Relaxed structures from a DFT study of SF4 adsorbed on bare monoclinic HfO2(-111)

They can include metastable forms and reference structures, such as a clean host or a free molecule. Learned potentials proposed many of the starting structures, and made any amorphous part.

A slab (F4Hf36O72S), relaxed in r2SCAN+rVV10 with the first 36 atoms held:
113
Lattice="11.8704 0 0 -4.9449 11.0328 0 0 0 30" pbc="T T F"
O 7.925 3.174 5
O 2.319 6.852 5
O -3.286 10.529 5
O 10.59 0.415 5.448
O 4.985 4.093 5.448
O -0.62 7.771 5.448
O 4.385 0.5 5.553
O -1.22 4.177 5.553
O 5.045 7.855 5.553
O 8.164 0.628 5.949
Hf 9.442 2.306 5.904
O 2.559 4.306 5.949
Hf 3.837 5.984 5.904
O -3.046 7.983 5.949
Hf -1.768 9.662 5.904
O 1.771 1.988 6.135
O 8.036 5.665 6.135
O 2.431 9.343 6.135
Hf 3.791 2.556 6.16
Hf -1.815 6.234 6.16
Hf 4.451 9.911 6.16
Hf 6.25 0.095 6.445
Hf 0.579 0.316 6.425
Hf 0.645 3.773 6.445
Hf 6.844 3.994 6.425
Hf 6.91 7.45 6.445
Hf 1.239 7.671 6.425
O 5.826 2.099 6.943
O 0.221 5.776 6.943
O 6.486 9.454 6.943
O -0.571 2.208 7.154
O 5.695 5.886 7.154
O 0.089 9.564 7.154
O 8.513 3.061 7.492
O 2.908 6.738 7.492
O -2.697 10.416 7.492
O 3.725 2.898 8.136
O -1.861 6.571 8.132
O 4.406 10.26 8.126
O 6.631 0.176 8.496
O 1.036 3.858 8.498
O 7.303 7.545 8.499
O 0.228 0.265 8.731
O 6.492 3.945 8.735
O 0.885 7.604 8.741
Hf -0.108 5.686 9.033
Hf 6.147 9.383 9.033
Hf 5.462 2.04 9.062
O 4.214 0.421 9.202
O -1.398 4.11 9.189
O 4.87 7.79 9.165
Hf -0.288 2.248 9.258
Hf 5.98 5.922 9.272
Hf 0.379 9.588 9.256
Hf 8.534 3.537 9.498
Hf 2.941 7.209 9.492
Hf -2.667 10.899 9.503
O 9.646 1.671 9.578
O 4.045 5.355 9.594
O -1.57 9.032 9.579
Hf 8.368 0.08 9.726
Hf -2.831 7.436 9.737
Hf 2.808 3.729 9.795
O 8.032 5.519 10.04
O 2.431 9.194 10.015
O 1.738 1.845 10.055
O 7.222 1.914 10.267
O 1.624 5.561 10.302
O -3.983 9.292 10.286
O -1.085 6.555 10.646
O 5.156 10.22 10.644
O 4.497 2.868 10.661
O -0.273 2.753 11.273
O 6.024 6.474 11.259
O 0.404 10.005 11.272
O 8.815 3.559 11.62
O 3.199 7.279 11.6
O -2.369 10.987 11.649
O -3.171 7.376 11.827
O 3.059 11.03 11.816
O 2.466 3.641 11.944
Hf 1.33 1.798 12.309
Hf 7.556 1.997 12.311
Hf 7.677 5.485 12.318
Hf 1.994 5.692 12.334
Hf 2.104 9.107 12.306
Hf -3.603 9.378 12.329
O 0.182 0.129 12.539
O 6.464 3.815 12.491
Hf -1.139 6.894 12.613
O 0.878 7.458 12.646
Hf 5.104 10.595 12.609
O 5.612 1.459 12.78
Hf 4.509 3.321 12.811
O 0.081 5.14 12.844
Hf -1.236 3.485 12.864
Hf 5.085 7.175 12.865
O 6.382 8.865 12.896
Hf -0.484 10.746 12.859
O 9.431 1.595 13.204
O 3.869 5.391 13.191
O -1.729 8.957 13.218
O -2.348 5.366 13.313
O 3.938 9.041 13.31
O 3.11 1.57 13.624
O 6.593 6.272 13.746
O 0.256 2.564 13.759
O 1.024 9.924 13.76
F 4.824 3.269 14.753
F 1.975 0.539 15.401
S 3.183 1.568 15.43
F 2.38 2.898 15.436
F 3.07 1.575 17.082

A slab (F4Hf36O72S), relaxed in r2SCAN+rVV10 with the first 36 atoms held:
113
Lattice="11.8704 0 0 -4.9449 11.0328 0 0 0 30" pbc="T T F"
O 7.925 3.174 5
O 2.319 6.852 5
O -3.286 10.529 5
O 10.59 0.415 5.448
O 4.985 4.093 5.448
O -0.62 7.771 5.448
O 4.385 0.5 5.553
O -1.22 4.177 5.553
O 5.045 7.855 5.553
O 8.164 0.628 5.949
Hf 9.442 2.306 5.904
O 2.559 4.306 5.949
Hf 3.837 5.984 5.904
O -3.046 7.983 5.949
Hf -1.768 9.662 5.904
O 1.771 1.988 6.135
O 8.036 5.665 6.135
O 2.431 9.343 6.135
Hf 3.791 2.556 6.16
Hf -1.815 6.234 6.16
Hf 4.451 9.911 6.16
Hf 6.25 0.095 6.445
Hf 0.579 0.316 6.425
Hf 0.645 3.773 6.445
Hf 6.844 3.994 6.425
Hf 6.91 7.45 6.445
Hf 1.239 7.671 6.425
O 5.826 2.099 6.943
O 0.221 5.776 6.943
O 6.486 9.454 6.943
O -0.571 2.208 7.154
O 5.695 5.886 7.154
O 0.089 9.564 7.154
O 8.513 3.061 7.492
O 2.908 6.738 7.492
O -2.697 10.416 7.492
O 3.726 2.898 8.136
O -1.862 6.57 8.132
O 4.405 10.261 8.126
O 6.631 0.18 8.498
O 1.036 3.859 8.497
O 7.303 7.542 8.498
O 0.227 0.265 8.733
O 6.494 3.946 8.736
O 0.886 7.606 8.743
Hf -0.107 5.688 9.032
Hf 6.147 9.382 9.032
Hf 5.463 2.039 9.063
O 4.213 0.421 9.201
O -1.398 4.111 9.188
O 4.871 7.79 9.164
Hf -0.291 2.25 9.253
Hf 5.983 5.923 9.272
Hf 0.377 9.592 9.266
Hf 8.534 3.537 9.501
Hf 2.941 7.212 9.49
Hf -2.666 10.893 9.502
O 9.645 1.672 9.577
O 4.047 5.357 9.59
O -1.571 9.028 9.575
Hf 8.367 0.082 9.727
Hf -2.831 7.433 9.737
Hf 2.813 3.735 9.79
O 1.734 1.848 10.05
O 8.034 5.518 10.044
O 2.43 9.198 10.015
O 7.22 1.917 10.276
O 1.626 5.562 10.3
O -3.985 9.283 10.283
O -1.084 6.555 10.645
O 5.152 10.217 10.642
O 4.499 2.87 10.66
O -0.283 2.754 11.272
O 6.028 6.47 11.26
O 0.398 10.008 11.286
O 8.813 3.559 11.628
O 3.203 7.278 11.594
O -2.37 10.972 11.631
O 8.009 0.003 11.819
O -3.167 7.374 11.83
O 2.472 3.642 11.937
Hf 1.33 1.788 12.266
Hf 7.558 1.999 12.321
Hf 7.683 5.485 12.323
Hf 2 5.694 12.331
Hf 2.109 9.106 12.298
Hf -3.597 9.378 12.326
O 0.177 0.134 12.513
O 6.464 3.818 12.53
Hf -1.133 6.893 12.613
O 0.883 7.456 12.642
Hf 5.106 10.595 12.606
O 5.608 1.468 12.797
Hf 4.506 3.324 12.813
O 0.087 5.139 12.844
Hf -1.222 3.48 12.876
Hf 5.09 7.178 12.864
O 6.387 8.871 12.897
Hf -0.474 10.737 12.905
O 9.442 1.599 13.213
O 3.878 5.396 13.184
O -1.722 8.952 13.221
O -2.34 5.361 13.315
O 3.944 9.038 13.304
O 3.076 1.521 13.569
O 6.601 6.28 13.748
O 0.307 2.578 13.76
O 1.056 9.917 13.764
F 4.634 3.238 14.772
F 1.803 0.397 15.173
S 2.849 1.588 15.31
F 4.154 0.649 15.377
F 2.769 1.385 16.958

A slab (F4Hf36O72S), relaxed in r2SCAN+rVV10 with the first 36 atoms held:
113
Lattice="11.8704 0 0 -4.9449 11.0328 0 0 0 30" pbc="T T F"
O 7.925 3.174 5
O 2.319 6.852 5
O -3.286 10.529 5
O 10.59 0.415 5.448
O 4.985 4.093 5.448
O -0.62 7.771 5.448
O 4.385 0.5 5.553
O -1.22 4.177 5.553
O 5.045 7.855 5.553
O 8.164 0.628 5.949
Hf 9.442 2.306 5.904
O 2.559 4.306 5.949
Hf 3.837 5.984 5.904
O -3.046 7.983 5.949
Hf -1.768 9.662 5.904
O 1.771 1.988 6.135
O 8.036 5.665 6.135
O 2.431 9.343 6.135
Hf 3.791 2.556 6.16
Hf -1.815 6.234 6.16
Hf 4.451 9.911 6.16
Hf 6.25 0.095 6.445
Hf 0.579 0.316 6.425
Hf 0.645 3.773 6.445
Hf 6.844 3.994 6.425
Hf 6.91 7.45 6.445
Hf 1.239 7.671 6.425
O 5.826 2.099 6.943
O 0.221 5.776 6.943
O 6.486 9.454 6.943
O -0.571 2.208 7.154
O 5.695 5.886 7.154
O 0.089 9.564 7.154
O 8.513 3.061 7.492
O 2.908 6.738 7.492
O -2.697 10.416 7.492
O 3.731 2.914 8.143
O -1.875 6.576 8.111
O 4.4 10.24 8.129
O 6.645 0.161 8.5
O 1.043 3.841 8.501
O 7.281 7.54 8.489
O 0.247 0.286 8.732
O 6.491 3.946 8.732
O 0.892 7.617 8.733
Hf 5.476 2.029 9.033
Hf -0.104 5.695 9.035
Hf 6.144 9.38 9.027
O 4.219 0.428 9.16
O -1.386 4.106 9.191
O 4.869 7.789 9.238
Hf -0.279 2.25 9.275
Hf 5.981 5.927 9.287
Hf 0.381 9.583 9.272
Hf 8.54 3.542 9.479
Hf 2.926 7.165 9.524
Hf -2.659 10.92 9.489
O 9.641 1.67 9.557
O 4.057 5.343 9.585
O -1.564 9.039 9.57
Hf 8.376 0.079 9.725
Hf -2.842 7.452 9.699
Hf 2.781 3.773 9.804
O 8.016 5.522 10.039
O 1.779 1.873 10.111
O 2.46 9.145 10.077
O 7.23 1.925 10.256
O 1.617 5.585 10.259
O -3.99 9.291 10.256
O -1.163 6.559 10.577
O 5.208 10.275 10.636
O 4.513 2.834 10.659
O -0.281 2.675 11.29
O 5.995 6.418 11.304
O 0.436 10.114 11.257
O 8.845 3.569 11.591
O -2.355 10.9 11.573
O 8.044 0.018 11.8
O 3.27 7.128 11.794
O -3.197 7.383 11.805
O 2.561 3.791 11.979
Hf 7.634 2 12.297
Hf 7.671 5.447 12.293
O 0.763 7.529 12.339
Hf 2.084 9.127 12.324
Hf -3.564 9.399 12.294
Hf 1.408 1.823 12.369
Hf 1.848 5.734 12.497
Hf -1.214 6.918 12.539
O 6.514 3.76 12.582
O -0.054 5.16 12.578
Hf 5.139 10.668 12.589
O 0.265 0.156 12.666
Hf 4.543 3.027 12.681
O 5.748 1.382 12.805
O 6.397 8.904 12.835
Hf -1.223 3.493 12.852
Hf 5.155 7.349 12.899
Hf -0.528 10.751 12.864
O 9.481 1.616 13.219
O -1.743 8.961 13.213
O 3.272 1.55 13.313
O -2.383 5.37 13.321
O 3.968 9.15 13.272
O 4.24 5.094 13.594
O 0.343 2.702 13.763
O 6.64 6.29 13.76
O 0.995 9.88 13.761
F 1.895 6.055 14.392
F 4.987 3.303 14.877
S 4.833 5.157 14.998
F 4.456 6.933 14.993
F 3.603 4.921 15.934

A slab (F4Hf36O72S), relaxed in r2SCAN+rVV10 with the first 36 atoms held:
113
Lattice="11.8704 0 0 -4.9449 11.0328 0 0 0 30" pbc="T T F"
O 7.925 3.174 5
O 2.319 6.852 5
O -3.286 10.529 5
O 10.59 0.415 5.448
O 4.985 4.093 5.448
O -0.62 7.771 5.448
O 4.385 0.5 5.553
O -1.22 4.177 5.553
O 5.045 7.855 5.553
O 8.164 0.628 5.949
Hf 9.442 2.306 5.904
O 2.559 4.306 5.949
Hf 3.837 5.984 5.904
O -3.046 7.983 5.949
Hf -1.768 9.662 5.904
O 1.771 1.988 6.135
O 8.036 5.665 6.135
O 2.431 9.343 6.135
Hf 3.791 2.556 6.16
Hf -1.815 6.234 6.16
Hf 4.451 9.911 6.16
Hf 6.25 0.095 6.445
Hf 0.579 0.316 6.425
Hf 0.645 3.773 6.445
Hf 6.844 3.994 6.425
Hf 6.91 7.45 6.445
Hf 1.239 7.671 6.425
O 5.826 2.099 6.943
O 0.221 5.776 6.943
O 6.486 9.454 6.943
O -0.571 2.208 7.154
O 5.695 5.886 7.154
O 0.089 9.564 7.154
O 8.513 3.061 7.492
O 2.908 6.738 7.492
O -2.697 10.416 7.492
O 3.725 2.862 8.128
O -1.873 6.565 8.129
O 4.408 10.246 8.129
O 6.631 0.18 8.499
O 1.02 3.853 8.492
O 7.303 7.55 8.507
O 0.225 0.258 8.726
O 6.487 3.932 8.731
O 0.882 7.613 8.736
Hf 5.482 2.018 9.032
Hf -0.124 5.699 9.027
Hf 6.152 9.385 9.036
O -1.396 4.102 9.223
O 4.885 7.781 9.197
O 4.226 0.42 9.253
Hf -0.294 2.23 9.265
Hf 5.982 5.913 9.269
Hf 0.377 9.586 9.311
Hf 8.529 3.527 9.502
Hf 2.94 7.204 9.482
Hf -2.659 10.9 9.52
O 9.63 1.667 9.563
O 4.038 5.337 9.551
O -1.582 9.034 9.579
Hf 8.369 0.074 9.734
Hf 2.759 3.751 9.724
Hf -2.838 7.436 9.746
O 1.74 1.831 10.038
O 8.029 5.504 10.032
O 2.462 9.181 10.001
O 7.196 1.903 10.291
O 1.615 5.592 10.264
O -3.966 9.319 10.308
O 4.513 2.904 10.63
O -1.091 6.569 10.625
O 5.178 10.243 10.643
O -0.301 2.669 11.289
O 5.995 6.37 11.276
O 0.4 9.893 11.322
O 8.756 3.532 11.63
O 3.22 7.222 11.602
O 2.595 0.007 11.778
O 2.413 3.66 11.79
O -3.21 7.338 11.814
O 3.063 11.01 11.811
Hf 7.53 1.958 12.345
Hf 7.668 5.453 12.336
Hf 1.988 5.659 12.319
Hf 2.12 9.058 12.276
Hf -3.571 9.373 12.347
Hf 1.321 1.81 12.362
O 0.197 0.108 12.645
Hf 4.459 3.285 12.591
Hf -1.138 6.859 12.595
Hf 5.118 10.568 12.613
O 6.451 3.773 12.652
O 0.897 7.407 12.68
O 5.531 1.457 12.85
O 0.071 5.089 12.761
O 6.392 8.818 12.819
Hf -1.269 3.462 12.859
Hf 5.094 7.152 12.866
O -1.692 8.831 13.148
Hf -0.446 10.643 13.094
O 9.396 1.579 13.22
O 3.875 5.273 13.195
O -2.354 5.337 13.314
O 3.976 9.005 13.292
O 3.047 2.117 13.687
O 0.209 2.587 13.782
O 6.593 6.263 13.768
O 1.195 9.892 13.783
F -1.196 10.878 14.923
F 1.778 1.229 15.455
S 3.105 2.04 15.508
F 2.463 3.485 15.552
F 2.996 1.969 17.16

A slab (F4Hf36O72S), relaxed in r2SCAN+rVV10 with the first 36 atoms held:
113
Lattice="11.8704 0 0 -4.9449 11.0328 0 0 0 30" pbc="T T F"
O 7.925 3.174 5
O 2.319 6.852 5
O -3.286 10.529 5
O 10.59 0.415 5.448
O 4.985 4.093 5.448
O -0.62 7.771 5.448
O 4.385 0.5 5.553
O -1.22 4.177 5.553
O 5.045 7.855 5.553
O 8.164 0.628 5.949
Hf 9.442 2.306 5.904
O 2.559 4.306 5.949
Hf 3.837 5.984 5.904
O -3.046 7.983 5.949
Hf -1.768 9.662 5.904
O 1.771 1.988 6.135
O 8.036 5.665 6.135
O 2.431 9.343 6.135
Hf 3.791 2.556 6.16
Hf -1.815 6.234 6.16
Hf 4.451 9.911 6.16
Hf 6.25 0.095 6.445
Hf 0.579 0.316 6.425
Hf 0.645 3.773 6.445
Hf 6.844 3.994 6.425
Hf 6.91 7.45 6.445
Hf 1.239 7.671 6.425
O 5.826 2.099 6.943
O 0.221 5.776 6.943
O 6.486 9.454 6.943
O -0.571 2.208 7.154
O 5.695 5.886 7.154
O 0.089 9.564 7.154
O 8.513 3.061 7.492
O 2.908 6.738 7.492
O -2.697 10.416 7.492
O 3.729 2.887 8.141
O -1.868 6.557 8.131
O 4.396 10.247 8.129
O 6.63 0.183 8.499
O 1.037 3.855 8.502
O 7.295 7.53 8.494
O 0.228 0.265 8.734
O 6.494 3.941 8.729
O 0.884 7.61 8.736
Hf -0.11 5.692 9.034
Hf 6.145 9.378 9.031
Hf 5.471 2.035 9.057
O 4.214 0.429 9.223
O -1.391 4.108 9.206
O 4.878 7.785 9.211
Hf -0.282 2.242 9.272
Hf 5.974 5.912 9.268
Hf 0.375 9.591 9.27
Hf 8.539 3.531 9.492
Hf 2.931 7.213 9.497
Hf -2.674 10.889 9.5
O 9.642 1.671 9.571
O 4.031 5.354 9.558
O -1.574 9.02 9.552
Hf 8.367 0.076 9.736
Hf -2.834 7.431 9.731
Hf 2.792 3.745 9.78
O 8.025 5.512 10.046
O 2.424 9.196 10.029
O 1.758 1.837 10.066
O 7.225 1.92 10.279
O 1.619 5.582 10.293
O -3.996 9.262 10.271
O -1.084 6.566 10.644
O 5.174 10.245 10.639
O 4.538 2.921 10.675
O -0.279 2.71 11.284
O 5.984 6.336 11.291
O 0.378 10.006 11.283
O 8.784 3.573 11.623
O 3.204 7.259 11.609
O -2.404 10.888 11.602
O -3.185 7.347 11.821
O 3.079 11.02 11.828
O 2.436 3.671 11.889
Hf 1.386 1.763 12.346
Hf 7.6 1.987 12.332
Hf 7.685 5.459 12.316
Hf 1.998 5.69 12.343
Hf 2.061 9.133 12.349
Hf -3.611 9.344 12.325
Hf -1.143 6.894 12.614
Hf 5.115 10.563 12.609
O 0.208 0.096 12.652
O 5.663 1.444 12.723
O 0.876 7.46 12.674
Hf 4.418 3.181 12.751
O 6.53 3.774 12.838
O 0.078 5.143 12.83
O 6.34 8.813 12.799
Hf -1.196 3.467 12.871
Hf 5.052 7.141 12.86
Hf -0.545 10.805 12.858
O 9.463 1.59 13.215
O 3.851 5.345 13.241
O -1.75 8.936 13.228
O 3.224 1.6 13.307
O -2.348 5.361 13.318
O 3.924 9.028 13.331
O 0.307 2.594 13.775
O 6.606 6.298 13.774
O 0.989 9.971 13.772
F 4.744 3.203 14.884
F 6.995 2.573 15.267
S 6.442 4.051 15.329
F 7.899 4.565 15.751
F 5.972 3.965 16.82

A slab (F4Hf36O72S), relaxed in r2SCAN+rVV10 with the first 36 atoms held:
113
Lattice="11.8704 0 0 -4.9449 11.0328 0 0 0 30" pbc="T T F"
O 7.925 3.174 5
O 2.319 6.852 5
O -3.286 10.529 5
O 10.59 0.415 5.448
O 4.985 4.093 5.448
O -0.62 7.771 5.448
O 4.385 0.5 5.553
O -1.22 4.177 5.553
O 5.045 7.855 5.553
O 8.164 0.628 5.949
Hf 9.442 2.306 5.904
O 2.559 4.306 5.949
Hf 3.837 5.984 5.904
O -3.046 7.983 5.949
Hf -1.768 9.662 5.904
O 1.771 1.988 6.135
O 8.036 5.665 6.135
O 2.431 9.343 6.135
Hf 3.791 2.556 6.16
Hf -1.815 6.234 6.16
Hf 4.451 9.911 6.16
Hf 6.25 0.095 6.445
Hf 0.579 0.316 6.425
Hf 0.645 3.773 6.445
Hf 6.844 3.994 6.425
Hf 6.91 7.45 6.445
Hf 1.239 7.671 6.425
O 5.826 2.099 6.943
O 0.221 5.776 6.943
O 6.486 9.454 6.943
O -0.571 2.208 7.154
O 5.695 5.886 7.154
O 0.089 9.564 7.154
O 8.513 3.061 7.492
O 2.908 6.738 7.492
O -2.697 10.416 7.492
O 3.732 2.914 8.133
O -1.855 6.595 8.123
O 4.403 10.266 8.128
O 6.639 0.18 8.492
O 1.038 3.86 8.499
O 7.303 7.541 8.493
O 0.232 0.281 8.732
O 6.492 3.945 8.737
O 0.885 7.622 8.732
Hf 5.478 2.029 9.023
Hf -0.103 5.706 9.05
Hf 6.147 9.378 9.025
O -1.397 4.107 9.143
O 4.207 0.436 9.157
O 4.871 7.788 9.163
Hf -0.291 2.259 9.275
Hf 5.98 5.931 9.274
Hf 0.38 9.6 9.278
Hf 8.545 3.542 9.488
Hf 2.925 7.212 9.5
Hf -2.669 10.915 9.494
O 9.655 1.669 9.61
O 4.054 5.353 9.596
O -1.552 9.035 9.62
Hf 8.368 0.071 9.738
Hf -2.825 7.435 9.722
Hf 2.757 3.785 9.762
O 8.039 5.518 10.032
O 2.432 9.193 10.04
O 1.747 1.863 10.069
O 7.214 1.908 10.268
O 1.628 5.601 10.29
O -3.984 9.298 10.259
O 4.498 2.862 10.641
O -1.131 6.494 10.642
O 5.17 10.215 10.636
O -0.241 2.875 11.287
O 6.07 6.49 11.264
O 0.457 10.198 11.256
O 8.84 3.545 11.593
O 3.308 7.265 11.613
O -2.354 10.957 11.609
O 8.053 0.008 11.841
O -3.16 7.411 11.816
O 2.434 3.74 11.881
O 0.802 7.489 12.222
Hf 1.451 1.829 12.331
Hf 7.608 2.004 12.304
Hf 7.716 5.476 12.289
Hf 2.079 9.122 12.338
Hf -3.6 9.408 12.296
Hf 2.181 5.77 12.431
O 0.216 0.169 12.528
Hf 4.51 3.231 12.597
O 6.524 3.802 12.557
Hf -1.155 7.047 12.596
Hf 5.137 10.578 12.595
O 5.741 1.487 12.909
Hf -1.254 3.392 12.894
Hf 5.141 7.17 12.893
O 6.399 8.88 12.884
Hf -0.501 10.862 12.853
O 4.113 5.23 13.069
O -2.236 5.361 13.149
O 9.495 1.642 13.229
O -1.731 8.995 13.197
O 3.288 1.696 13.318
O 3.965 9.06 13.294
O 0.247 5.236 13.379
O 6.696 6.299 13.748
O 0.342 2.59 13.764
O 0.959 9.883 13.752
F 2.337 6.724 14.209
F -0.369 6.827 14.903
S 0.39 5.376 15.079
F -0.928 4.483 15.276
F 0.278 5.715 16.707
